{"compound": "β-MoGe2", "space_group": "I4/mmm", "system": "-1.2% biaxial strain in the (100) plane", "experimental value": "unstrained MoGe2 (phase not stated): band gap = 0 eV (metallic, no gap)", "method": "r²SCAN", "calculated electronic band gap [eV]": 0.00}
{"compound": "Zr₂La₂S₇", "space_group": "Fd3̄m, no. 227", "method": "LDA", "calculated electronic band gap [eV]": 1.31}